formula; symmetry; case; method; remark; result
In₅N₂As₂Sb; Cm; neutral In vacancy (site 1 of 5), 30-atom cell, from the pure elements; DFT (PBEsol); -; formation energy 2.5 eV
AlZr₃C₂ MAX phase; -; -; HSE06 hybrid DFT; -; density of states within about 0.4 eV of the Fermi level 0.224 states/eV per atom
NbTa₃K₄O₁₂; Im-3m; -; HSE06 hybrid DFT; -; "computed widest gap near the Fermi level 3.333 eV; computed gap between filled and empty levels 3.333 eV"
V₅Ba₅O₁₄; P-3m1; -; BLYP; -; "density of states within about 0.4 eV of the Fermi level 0.350 states/eV per atom; spin polarisation near the Fermi level 50.54 %; largest spin moment on one atom 1.889 μB"
CaPS₃; -; neutral P vacancy in a sheet, 40-atom cell, from the pure elements; PET-OMat-S+D3(BJ) (machine-learned potential); -; formation energy 3.2 eV
β-YbLaS₃; -; -; r2SCAN meta-GGA; doubtful; density of states within about 0.4 eV of the Fermi level 2.595 states/eV per atom
FeSc₂S₄; I4₁/amd; -; OFR2; -; "density of states within about 0.4 eV of the Fermi level 0.340 states/eV per atom; spin polarisation near the Fermi level -95.39 %; largest spin moment on one atom 3.262 μB"
Ti2FeAl3; P63/mmc; (10-10) surface, 4.4 Å film; PBEsol+SOC; -; work function 3.9 eV